Within HSE06 + spin-orbit coupling, hole-type charge carriers in CaSn2F6 (P-1) is found to have a Seebeck coefficient at 600 K (doping 1e+18 per cm³) of 720 μV/K, a Seebeck coefficient at 600 K (doping 1e+19 per cm³) of 522 μV/K, a Seebeck coefficient at 600 K (doping 1e+20 per cm³) of 324 μV/K and a Seebeck coefficient at 600 K (doping 1e+21 per cm³) of 129 μV/K. Hole-type charge carriers in MnAlSi (Pnma) was studied in r2SCAN + spin-orbit coupling (remark: The undoped crystal's own electrons and holes change the coefficient by 10 μV/K or more up to 10¹⁸ per cm³ at 600 K and up to 10¹⁹ at 900 K, and the second set's often at heavier doping and lower temperature too. Those values, of which some even have their sign reversed, hang on the gap, and on giving electrons and holes the same relaxation time), where its Seebeck coefficient at 600 K (doping 1e+18 per cm³) equals 653 μV/K, its Seebeck coefficient at 600 K (doping 1e+19 per cm³) equals 510 μV/K, its Seebeck coefficient at 600 K (doping 1e+20 per cm³) equals 314 μV/K and its Seebeck coefficient at 600 K (doping 1e+21 per cm³) equals 135 μV/K.